A carbon–vacancy defect pair (C_O–V_O) in cubic indium sesquioxide (charge +1, spin 1/2, about C1 symmetry, nucleus: In with 1 C at 2.11 Å and 4 O at 2.11 to 2.26 Å, 2.11 Å from the atom with the most spin) was studied in PBEsol on HSE06 geometries (remark: this charge is never the stable one), where its e²Qq/h of ¹¹⁵In equals -419 MHz and its net spin within the atom's Voronoi cell equals -0.004 electrons.